{"compound": "CHOH* → CH* + OH* on the Mo/N-terminated β-Mo₂N(001) surface", "method": "harmonic transition-state theory on optB88-vdW//rev-vdW-DF2", "remark": "the same calculation in rev-vdW-DF2 missed its lab check on barriers; the saddle has no imaginary mode on a rigid slab", "log10(k_rev/s⁻¹) at 300 °C, per site at unit coverages": -4.2}